Calculations on pyrochlore Ta2Pb2O7 (#227) with r2SCAN yield a VRH shear modulus G of 91.76 GPa, an E_Hill of 233.9 GPa, an elastic tensor component C11 of 272.6 GPa, an elastic tensor component C12 of 123.4 GPa and an elastic tensor component C44 of 105.3 GPa.